an isolated pair of neutral Br and Bi atoms, lowest electronic state found
functional: scalar-relativistic r2SCAN
highest occupied molecular orbital (HOMO) energy at r = 1.4 Å: -3.79 eV
highest occupied molecular orbital (HOMO) energy at r = 1.5 Å: -3.89 eV
highest occupied molecular orbital (HOMO) energy at r = 1.6 Å: -3.99 eV
highest occupied molecular orbital (HOMO) energy at r = 1.8 Å: -4.25 eV
highest occupied molecular orbital (HOMO) energy at r = 2 Å: -4.55 eV
highest occupied molecular orbital (HOMO) energy at r = 2.2 Å: -4.88 eV

isolated neutral Be–In atom pair, lowest-lying electronic state obtained
functional: scalar-relativistic r2SCAN
highest occupied molecular orbital (HOMO) energy at r = 0.125 Å: -6.35 eV
highest occupied molecular orbital (HOMO) energy at r = 0.15 Å: -6.32 eV
highest occupied molecular orbital (HOMO) energy at r = 0.2 Å: -5.63 eV
highest occupied molecular orbital (HOMO) energy at r = 0.25 Å: -4.88 eV
highest occupied molecular orbital (HOMO) energy at r = 0.3 Å: -4.88 eV
highest occupied molecular orbital (HOMO) energy at r = 0.35 Å: -5.00 eV

isolated neutral Mg–Kr atom pair, lowest-lying electronic state obtained
functional: scalar-relativistic r2SCAN
highest occupied molecular orbital (HOMO) energy at r = 1.8 Å: -3.58 eV
highest occupied molecular orbital (HOMO) energy at r = 2 Å: -3.65 eV
highest occupied molecular orbital (HOMO) energy at r = 2.2 Å: -3.77 eV
highest occupied molecular orbital (HOMO) energy at r = 2.4 Å: -3.93 eV
highest occupied molecular orbital (HOMO) energy at r = 2.6 Å: -4.10 eV
highest occupied molecular orbital (HOMO) energy at r = 2.8 Å: -4.27 eV

isolated neutral Cd–Sb atom pair, lowest-lying electronic state obtained
functional: scalar-relativistic r2SCAN
highest occupied molecular orbital (HOMO) energy at r = 2.4 Å: -4.33 eV
highest occupied molecular orbital (HOMO) energy at r = 2.6 Å: -4.43 eV
highest occupied molecular orbital (HOMO) energy at r = 2.8 Å: -4.58 eV